Calculated properties

Crystal	Space group	Case	Method	Remark	Result
amorphous oxide with a metal composition of In:Ga:Zn = 2:1:2	-	O atom (bonded to 3 In and 1 Ga; 2.98 Å from the defect) at an O vacancy holding one H (charge -1; as H on metal; the missing O was bonded to 3 In and 1 Zn; nearest metals In at 1.8 Å, In at 2.2 Å, Zn at 2.2 Å, In at 2.3 Å and Zn at 3.7 Å)	DFT-r2SCAN	not checked against measurements; a learned potential made the glass; it may ionize in a larger cell; metals trap two of the electrons, and in HSE06 such forms are almost never as stable as charge +1; without the cell's charged background, about 0.2 eV higher per unit of positive charge; with the core hole its sign may differ	initial-state O 1s core-level binding energy shift relative to the O average in the defect-free film 0.17 eV; initial-state contribution to the O 1s binding energy shift, referenced to the same atom with no defect present 0.03 eV
amorphous indium-zinc oxide (5:1 In:Zn)	-	O atom (bonded to 3 In and 1 Zn at 1.97 to 2.28 Å), defect-free, melt-quenched sample 5	r2SCAN with semicore states	such values missed their lab check; a learned potential made the glass	¹⁷O quadrupole coupling C_Q (eQV_zz/h) 2.31 MHz
hydroxylated monoclinic HfO2(-111), with 2.3 terminal OH and 2.3 bridging OH per nm²	-	band of the rock of CH3 bonded to C (mixed with the twist of CH2 bonded to C and Ga; bend of OH bonded to Ga and Hf; 4 modes per cell) at the reacting site after the step O-H* + GaEt3 → O-GaEt2* + C2H6, 1.3 nm² cell	rev-vdW-DF2	such values missed their lab check in r2SCAN+rVV10; the product may have lower forms	intensity-weighted band center in the harmonic approximation 929 cm^-1
Al8SbAs7	F-43m	H on As's site, an ordered alloy, on the 24g site with 4 Al neighbours at a mean 2.47 Å	r2SCAN with HSE06 band edges	-	highest stable charge state 2 e
the reaction SiH3Cl* → SiH3* + Cl* on Si-terminated TaSi2(10-12) precovered with 7.9 CH3O per nm²	-	1.53 nm² cell	harmonic transition-state theory on RPBE//rev-vdW-DF2	the layer has a lower arrangement that the search missed; the surface itself rearranges; the search may have missed a lower arrangement of the layer; may include a further rebuilding of the surface; any barrier to entering the layer is left out; no saddle, and the path may rise further	log10 of the reactive sticking coefficient at 300 °C, neglecting site blocking by the layer -16.5
the aqueous conversion of [Fe(C2H8N2)3]³⁺ (octahedral, doublet, ligand bound by 6 amine N) to [Fe(C2H8N2)3]³⁺ (octahedral, sextet, ligand bound by 6 amine N)	-	ligand, in any protonation state: ethylenediamine	LC-ωPBE-D3(BJ)/SMD//B3LYP-D4 with no outer waters	not checked against measurements	ΔG°(25 °C) 39.2 kJ/mol
WSSe/WSSe bilayer whose lower layer has its Se side up and upper layer its Se side down (S-W-Se then Se-W-S from the bottom), sliding from AbA BcB to AbA CaC	-	ε_biaxial = +2%, registry given bottom first, anions in caps	DFT (LDA)	not checked against measurements	lattice constant (fixed at the monolayer value under this strain) 3.255 Å; change in electrostatic potential difference across the slab (vacuum above minus vacuum below) 119.2 mV; magnitude of ΔP_2D/2 on switching (out-of-plane dipole per unit area) 0.528 pC/m; barrier to relative in-plane translation of the layers 17.91 meV per unit cell; sliding barrier per area ΔE/A 1.953 meV/Å^2; maximum interfacial shear stress between the sliding layers 533 MPa
ruthenium monosilicide	Pm-3m	vacancy-mediated migration of chromium, Ru-site species + V_Ru pair, chemical-potential range cut off by elemental precipitation or spontaneous vacancies, stability against other compounds not imposed	optB86b-vdW on r2SCAN geometries	the same calculation in r2SCAN missed its lab check; may not be converged with the cell's size; an upper bound; sensitive to the numerical settings; diffusion in real samples may be far faster	Ea for diffusion, equilibrium cv, Ru-rich 4.87 eV; Ea for diffusion, equilibrium cv, Si-rich 4.26 eV
HfS2:Nb (space group P-3m1) with Nb substituting 4.17% of Hf, [Nb_Hf] = 6.2×10²⁰ cm⁻³	-	bulk layered crystal, periodic array of neutral dopants, at the undoped r2SCAN+rVV10 lattice, site symmetry 2/m, no spin-orbit coupling	r2SCAN on r2SCAN+rVV10 geometries	not checked against measurements; another form is close in energy, and other methods may prefer it; other states lie between the host-like edges	calculated doping-induced band gap change between the host-like band edges -0.108 eV
Al2O3 on Si(001)	-	Al atom (bonded to 3 O at 1.79 to 1.81 Å and 1 Al at 2.46 Å; 1.6 Å from the defect's centre; 6.9 Å into the amorphous Al2O3 from the other interface) at an O vacancy (charge 0; 6.7 Å into the amorphous Al2O3 from the interface) in a stack	PBEsol ΔSCF on HSE06 geometries	atoms' shifts narrowly missed their lab check; one small model of the interface; includes a wider rearrangement of the stack; the frozen core made Al's shifts 12% off in test molecules	change in the same atom's Al 2p binding energy on introducing the defect -0.81 eV; initial-state part of the defect-induced Al 2p BE shift (same atom, with vs. without the defect) -0.31 eV; final-state contribution to the Al 2p core-level shift relative to the same atom without the defect -0.50 eV
the reaction Rh(CH2CHCH2)3* → Rh(CH2CHCH2)2(CH2CHCH)* + H* on Rh(211) precovered with 7.3 CO per nm²	-	1.78 nm² cell	rev-vdW-DF2	the barrier may be too high, as the path starts above the reactants' lowest state	C-H bond length in the transition state (breaking bond) 1.63 Å; absolute value of the transition-state imaginary frequency, frozen slab 703 cm^-1; net adsorbate charge at the transition state from Bader analysis 0.20 e; zero-point energy contribution to the forward activation barrier -0.15 eV
clean Ta(110)	-	C atom (in CH3; bonded to 3 H, and to 3 Ta of the surface) of the adsorbed product of the step GaMe3 → GaMe2* + Me*, coverage = 0.81/nm2	RPBE ΔSCF on r2SCAN+rVV10 geometries	its lab check passed, but had no case like this; the product may have lower forms	binding energy of the C 1s photoemission line (zero at the Fermi level, calibrated using one measured line) 284.26 eV
gaseous BH2I	-	name: iodoborane	G0W0@ωB97X-D3(BJ)//ωB97X-D3(BJ)	-	binding energy of occupied level 1 counted down from the HOMO, degenerate levels counted once 10.0 eV; binding energy of occupied level 2 counted down from the HOMO, degenerate levels counted once 10.6 eV; binding energy of occupied level 3 counted down from the HOMO, degenerate levels counted once 12.3 eV; binding energy of occupied level 4 counted down from the HOMO, degenerate levels counted once 14.0 eV; binding energy of occupied level 5 counted down from the HOMO, degenerate levels counted once 17.4 eV
SiH2Cl2 on 4H-SiC(000-1) terminated by one H atom per surface C atom	-	non-dissociative adsorption, θ = 1.02 nm⁻²	r2SCAN+rVV10	-	slab deformation energy 0.00 eV; molecular deformation energy on adsorption 0.00 eV; interaction energy of the deformed adsorbate and surface -0.29 eV; ΔEc,nl on adsorption (nonlocal dispersion term) -0.23 eV; adsorption ΔZPE 0.01 eV; highest adsorbate harmonic frequency 2276 cm^-1
BiSbTe3	P2/m	Mg_i center, ordered alloy	r2SCAN+rVV10 with HSE06 band edges	a further charge may be stable; a lower state may be missing; this method missed its lab check	highest stable charge state 2 e; lowest stable defect charge state 0.00 e
clean Mo(110)	-	ordered monolayer of the phosphonic acid C7H9O3P (R-PO(OH)2 → RPO3H* + ½ H2, R = benzyl), 4.77 molecules per square nanometre, with 2 in the computational cell	rev-vdW-DF2	this kind of calculation missed its lab check	z_max(molecules) − z_max(uncoated surface), excluding H atoms 8.0 Å
the reaction CH3OH* → CH2OH* + H* on Ru(0001) precovered with 3.1 Me-amd per nm²	-	1.59 nm² cell, Me-amd: N,N'-dimethylacetamidinate	optB88-vdW//rev-vdW-DF2	the same calculation in rev-vdW-DF2 missed its lab check on clean surfaces' barriers	Ea from the adsorbed reactant 0.92 eV; activation barrier for the back reaction starting from separately adsorbed products 0.92 eV; Ea,app (from the gas-phase reactant) 0.54 eV
Cu2O	Pn-3m	Sc on Cu's site, with the pure elements as reservoirs	rev-vdW-DF2 with HSE06 band edges	not checked against measurements	midgap formation energy -3.05 eV; thermodynamically stable charge state at EF = E_VBM + Eg/2 2 e
gallium mononitride	-	Li_Ga–In_Ga complex, charge -1, spin 1/2, about Cs symmetry, nucleus: N with 3 Ga at 1.94 Å and 1 Li at 2.36 Å, with the most spin	DFT-HSE06	-	smallest-magnitude principal value of the ¹⁴N hyperfine tensor -6.38 MHz; ¹⁴N HFC principal value Aii (second largest in magnitude) -6.38 MHz; largest-magnitude principal value of the ¹⁴N hyperfine tensor 102 MHz; core contribution to A_iso(¹⁴N) -36.6 MHz
molybdenum monocarbide	P-6m2	vacancy-mediated migration of magnesium, substitutional on the Mo site, paired with V_Mo	DFT-r2SCAN	-	Bader charge of Mg in the lowest-energy configuration 1.66 e; m_Mg, lowest-energy state 0 μB; relaxation volume Ω_rel of the lowest-energy state 1.7 Å³; shortest Mg–C interatomic distance in the most stable configuration 2.33 Å; shortest Mg–Mo interatomic distance in the most stable configuration 2.92 Å
α-cristobalite SiO2(101) with 4.9 single silanols per nm²	-	reaction In-O-H* + AlMe3 → In-O-AlMe2* + CH4 (next cycle's ligand exchange; following O-H* + InMe3 → O-InMe2* + CH4 and then O-InMe2* + H2O → O-InMe(OH)* + CH4 and then O-InMe(OH)* + H2O → O-In(OH)2* + CH4; the grafted In is bonded to one O and one OH of the surface), 1.63 nm² cell	r2SCAN+rVV10	this method missed its lab check on barriers; the barrier counts from a state in which a bond has already changed; the starting surface has a lower form	energy of the transition state with respect to the infinitely separated reactants -1.28 eV; reverse activation barrier from an intermediate 1.44 eV
C	Fd-3m	Zr on C's site, net spin 1 μB at charge +1 and 0 μB at charge 0	DFT-r2SCAN	such values missed their lab check	PL band width W(0 K) for electron capture by the +1 state 0.25 eV
amorphous InGaZnO4 quenched at 3 K/ps	-	O atom (bonded to 1 In and 2 Ga; 3.41 Å from the defect) at an O vacancy holding one H (charge +1; as H on metal; the missing O was bonded to 1 In, 1 Ga and 1 Zn; nearest metals Zn at 1.8 Å, In at 2.0 Å, Ga at 2.5 Å, Ga at 3.3 Å and In at 3.7 Å)	DFT-r2SCAN	not checked against measurements; a learned potential made the glass; without the cell's charged background, about 0.2 eV higher per unit of positive charge; with the core hole its sign may differ	initial-state O 1s core-level binding energy shift relative to the O average in the defect-free film 0.32 eV; initial-state contribution to the O 1s binding energy shift, referenced to the same atom with no defect present -0.18 eV
gas-phase RhCl(PF3) + H2S → RhH(SH)Cl(PF3) oxidative addition transition state	-	singlet pathway	ωB97X-D3(BJ)	-	magnitude of the imaginary wavenumber 439 cm^-1; Hirshfeld partial charge summed over the first reactant's atoms 0.05 e